{"compound": "MAX-phase V2GaN", "method": "r2SCAN+rVV10", "atomic volume [Å³/atom]": 11.5}